Calculated properties

When a sheet of NbWReS6 (+3.6% biaxial strain in its plane) is calculated with DFT (PBE), the EA is 4.92 eV.
When a sheet of BSb (+1% biaxial strain in its plane) is calculated with r2SCAN meta-GGA, the EA is 4.23 eV.
When a sheet of GaS is calculated with HSE06@PBE, the EA is 3.49 eV.
We ran HSE06 hybrid DFT on a sheet of TiSn2Se6 (+1.5% uniaxial strain along a shortest lattice vector) and found that its EA is 5.54 eV.
We ran DFT (PBE) on a sheet of ordered WS1.5Se0.5 (+0.75% biaxial strain in its plane) (remark: doubtful) and found that its EA is 3.71 eV.
When a sheet of WMoS2Se2 is calculated with HSE06 hybrid DFT, the EA is 3.89 eV.
When a sheet of Ge2SeTe (+6% biaxial strain in its plane) is calculated with DFT-LDA, the EA is 4.24 eV.
When a sheet of PtSeTe is calculated with PW91 (remark: doubtful), the EA is 4.57 eV.